| Compound | Symmetry | Case | Method | Remark | Top optical phonon [cm-1] |
|---|---|---|---|---|---|
| cubic HfNi3 | Pm-3m, #221 | - | PET-OMat-S (machine-learned potential) | without LO-TO splitting | 236 |
| B2 CoFe | Pm-3m, #221 | -1% biaxial strain in the (111) plane | PET-OMat-S (machine-learned potential) | without LO-TO splitting | 248 |
| monoclinic MgCd2SeSTe | Cm, #8 | +1% biaxial strain in the (001) plane | PET-OMat-S+D3(BJ) (machine-learned potential) | without LO-TO splitting | 336 |
| InHCl | I4/mmm | at 2 GPa | LDA | without LO-TO splitting | 3940 |
| tetragonal NaBaP | P4/nmm, #129 | - | PBEsol | without LO-TO splitting | 208 |
| tetragonal K2SeCl4 | I4/mmm, #139 | - | HSE06 | without LO-TO splitting | 270 |
| cubic TiIrMgAl | F-43m, #216 | - | PBEsol | without LO-TO splitting | 371 |
| tetragonal BaScPt2Zn | I-4m2, #119 | - | HSE06 | without LO-TO splitting | 244 |
| rhombohedral InGa5As6 | R3, #146 | - | PBEsol | without LO-TO splitting | 264 |
| rhombohedral ordered Cs0.5RbNa1.5Sb | R-3m, #166 | - | HSE06 | without LO-TO splitting | 250 |
| Hf2Nb2C3N | Pmmm | - | PET-OMAD-S (machine-learned potential) | without LO-TO splitting | 683 |
| monoclinic NaSr2LaSe4 | P2/m, #10 | -0.5% biaxial strain in the (001) plane | r²SCAN | without LO-TO splitting | 181 |